DFT results

Crystal  Space group  Case  Theory  E_form [eV]
TaNbAl₆  #65  neutral antisite Nb on the Ta sublattice (Nb_Ta), vs. pure elements, 32 atoms/cell  r²SCAN  -0.45